DFT results

| formula | space group | case | functional | remark | result |
|---|---|---|---|---|---|
| N_O with added H near the a-Al₂O₃/a-InGaZnO₄ interface | - | z = 6.5 Å into amorphous InGaZnO₄, with z = 0 at interface 1 | DFT-HSE06 | one site in one model; a metastable level; the glass itself may hold the carrier; the passivant doesn't stay bonded at the defect; includes a wider rearrangement of the stack; this method missed its lab check | (+3/+2) charge transition level above the a-InGaZnO₄ VBM 2.42 eV |
| ordered Ga₀.₇₅Al₀.₂₅P | #215 | B incorporated on the P sublattice (BP), atomically ordered alloy | DFT-HSE06 | - | (1-/2-) double acceptor level above the valence band 0.79 eV; (1-/2-) double acceptor level below the conduction band 1.49 eV |
| gaseous SnClI | - | - | ωB97X-D3(BJ) | - | dipole moment 2.89 D |
| migration of Co atoms through the bulk rhodium lattice | - | - | RPBE | the same calculation in r2SCAN missed its lab check | migration energy of the substitutional cobalt–rhodium vacancy complex 1.52 eV |
| reactant adduct of the vapor-phase abstraction step W(CH₃)₆ + H → W(CH₂)(CH₃)₅ + H₂ | - | doublet spin state | ωB97M-V//ωB97X-D3(BJ) | not checked against measurements | enthalpy at 298 K with respect to the infinitely separated reactants 1.1 kJ mol⁻¹ |
| Sn(NMe2)4 adsorbed on bare wurtzite ZnO(10-10) | - | molecular adsorbate, areal density 0.75 nm⁻² | ωB97M-V//r²SCAN+rVV10 | not checked against measurements | binding energy to the surface (negative if bound) -3.59 eV |
| alpha-quartz O₂Si | #154 | Hf-Hf pair (HfSi–HfSi), charge state +1, total spin 1/2, approximate point group C1 | r²SCAN on HSE06 geometries | - | total spin population on the Hf atoms -0.03 electrons; total spin population on the O atoms 1.03 electrons; total spin population on the Si atoms 0.00 electrons |
| amorphous Al₂O₃ with an amorphous HfO₂ overlayer | - | O vacancy with added H (charge +1; 0.5 Å into the amorphous HfO2 from the interface; nearest its centre are H at 0.0 Å, Hf at 1.9 Å and O at 2.7 Å) in a stack | PBEsol on HSE06 geometries | atoms' shifts narrowly missed their lab check; one small model of the interface; includes a wider rearrangement of the stack; atoms move off their sites | defect-induced initial-state Al 2p core-level shift for one atom 2.8 Å from the defect center 0.10 eV; initial-state O 1s core-electron binding energy shift (ΔCEBE) induced by the defect on one atom lying 3.0 Å from its centre, the lower in value of 2 classes at that radius -0.27 eV; defect-induced initial-state O 1s binding-energy shift for one atom 3.0 Å from the defect center (higher-valued of 2 site types at that distance) 0.51 eV; defect-induced initial-state Hf 4f core-level shift for one atom 3.0 Å from the defect center 0.31 eV; defect-induced initial-state Al 2p core-level shift for one atom 3.1 Å from the defect center 0.18 eV; defect-induced initial-state O 1s core-level shift for one atom 3.1 Å from the defect center 0.46 eV |
| initially bare TiN(100), after adding 8.4 O per nm² | - | one impact of a neutral 25 eV Ar atom, 0° incidence, line of flight 1.91 Å from O located 0.2 Å above the top and 0.89 Å from N located 2.0 Å under the top, surface temperature 0 K | RPBE on r²SCAN geometries | not checked against measurements; one trajectory, not a mean | total-energy difference, final state (relaxed slab, departed species at rest) minus initial state (undisturbed slab, free projectile) 2.70 eV |
| pristine (111) facet of Ag | - | ordered monolayer of the amine C8H19N (R-NH2 → RNH2*, R = octyl), surface density 5.56 molecules per nm², 2 in each cell | BEEF-vdW on rev-vdW-DF2 geometries | not checked against measurements | work function of the surface without the monolayer 4.65 eV |
| a-InGaZnO (In:Ga:Zn = 1:3:6) | - | Zn atom (bonded to 4 O; to 5 O without the defect; 2.41 Å from the defect) at an O vacancy (charge +2; the missing O was bonded to 1 Ga and 2 Zn; nearest metals Zn at 2.3 Å, Zn at 2.4 Å, Ga at 2.5 Å, Zn at 2.9 Å and Ga at 3.0 Å) | HSE06 on r²SCAN geometries | such values missed their lab check; a learned potential made the glass | QCC C_Q for Zn-67 34.8 MHz |
| hydroxylated monoclinic ZrO2(-111), with 4.5 bridging OH per nm² | - | surface Zr atom (bonded to 6 O; 1.4 Å below the adsorbate-free surface's top heavy atom) beside intact adsorbed acetone, coverage 0.75 per nm² | r²SCAN ΔSCF on r²SCAN+rVV10 geometries | its lab check passed, but had no case like this; its calibration, in a metal, may not carry over; a bond of the surface opens; less sure for a transition metal in a compound | binding energy E_b of the zirconium 3d5/2 level with respect to the vacuum level of the surface without adsorbates (calibrated to one measured line) 186.47 eV |
| an antiparallel bilayer of GaSe-type InS with its upper layer shifted 5/12 of the cell's long diagonal from AbbA AccA stacking | - | sites lettered from the bottom, anions in capitals, AbbA BaaB is at 1/3 | r²SCAN+rVV10 | not checked against measurements | ΔE relative to AbbA BaaB stacking 10.82 meV per unit cell; d_int (distance between the layers' facing atomic planes) 3.103 Å |
| bcc-Mo Σ11[1-10](332) STGB with Zn impurities | - | taking the place of molybdenum atoms, 1.07 solute atoms per square nanometre | r²SCAN + Landauer transport | this method missed its lab check on pure metals' clean boundaries; may not be converged | solute-induced increase in specific grain boundary resistance -0.083 fΩ m²; RA product 0.831 fΩ m²; R̄ 50.0 %; Landauer conductance per unit area 0.6017 ×10¹⁵ S/m² |
| hydrogenated amorphous silicon carbide (SiC:H) with 42% H (modelled as Si40C44H60) | - | reaction Si-Si + HBr → Si-Br + H-Si of one molecule with one Si-Si bond, at one 2.39 Å bond picked for a low transition state, for a low product and as typical, with the attacked Si bonded to 2 C and 2 Si, and the leaving Si to 1 H, 2 C and 1 Si at angles of 98°, 116° and 116° to the bond, with the molecule beside it, before it reacts | r²SCAN+rVV10 | the glass is a bond-switching model | distance between the attacked and leaving Si atoms 2.38 Å; distance between the attacked Si and the Br of the molecule 4.91 Å; separation of the migrating hydrogen from the molecule-derived bromine 1.48 Å; distance between the leaving-group silicon and the transferring hydrogen 6.24 Å |
| a-Al₂O₃ terminated by OH at an areal density of 7.2 nm⁻² | - | band of the O-H stretch of OH bonded to Al (the lower in wavenumber of 2 such; one mode per cell) at the reacting site before the step O-H* + HfCl4 → O-HfCl3* + HCl, simulation cell of 1.1 nm² | rev-vdW-DF2 | not checked against measurements; one small patch, and a learned potential made the glass; other bonds also changed, which the equation doesn't show | surface-normal component of the infrared intensity per cell 27 km/mol |